Calculated properties

Task: estimate the r²SCAN result for In3AlF6 [Immm].
Answer: distance to the next valence band 0.63 eV

Q: What does r²SCAN give for SrCuScS3 [Cmcm]?
A: The distance to the next valence band is 0.05 eV.

Q: What does r²SCAN give for Sr2BN2F [Pnma]?
A: The distance to the next valence band is 0.06 eV.

Q: What does r²SCAN give for Na4Ti5O12 [C2/m]?
A: The distance to the next valence band is 0.03 eV.